DFT (r2SCAN) gives Li3BeBrF4 (R3m) (anion: Br) an energy of hydrolysis to HBr of 0.01 eV per H₂O.